[ωB97M-V//ωB97X-D3(BJ)] gaseous GeCl2Br2, name: dibromodichlorogermane: Br 4p share of the extra electron's orbital in the relaxed anion = 45 %, Ge 4s share of the extra electron's orbital in the relaxed anion = 30 %, Cl 3p share of the extra electron's orbital in the relaxed anion = 13 %, Ge 4p share of the extra electron's orbital in the relaxed anion = 8 %, root-mean-square radius of the extra electron's orbital in the relaxed anion = 2.5 Å
[ωB97M-V//ωB97X-D3(BJ)] gaseous SnBr3, name: tin tribromide: Br 4p share of the extra electron's orbital in the relaxed anion = 51 %, Sn 5s share of the extra electron's orbital in the relaxed anion = 26 %, Sn 5p share of the extra electron's orbital in the relaxed anion = 21 %, root-mean-square radius of the extra electron's orbital in the relaxed anion = 2.4 Å
[ωB97M-V//ωB97X-D3(BJ)] gaseous AuBr2, name: gold dibromide: Br 4p share of the extra electron's orbital in the relaxed anion = 67 %, Au 5d share of the extra electron's orbital in the relaxed anion = 32 %, root-mean-square radius of the extra electron's orbital in the relaxed anion = 2.4 Å
[ωB97M-V//ωB97X-D3(BJ)] gaseous Si2Br6, name: hexabromodisilane: Br 4p share of the extra electron's orbital in the relaxed anion = 35 %, Si 3s share of the extra electron's orbital in the relaxed anion = 31 %, Si 3p share of the extra electron's orbital in the relaxed anion = 26 %, share of the extra electron's orbital in the relaxed anion that lies outside the free atoms' occupied shells = 6 %, root-mean-square radius of the extra electron's orbital in the relaxed anion = 2.6 Å